tantalum niobium nitride TaNbN₂ (space group P6̄m2), (112̄0) facet, 8.9 Å film | GGA-PBE | E_vac − E_F 3.96 eV
barium copper arsenide BaCu₂As₂ (space group I4/mmm), (100) facet, 10.5 Å film | r²SCAN+D3(BJ) | E_vac − E_F 3.92 eV